First-principles data

Within LDA, Ca5Ti4O13 in the Ruddlesden-Popper structure (orthorhombic Cmc2_1, stress-free, axes of the undistorted Ruddlesden-Popper cell, a ≤ b) (remark: the same calculation in PBEsol on the r2SCAN+rVV10 structure missed its lab check) is found to have an optical dielectric constant along the a axis of 5.88, an electronic dielectric constant ε∞ along b of 5.88 and an optical dielectric constant along the c axis of 5.67.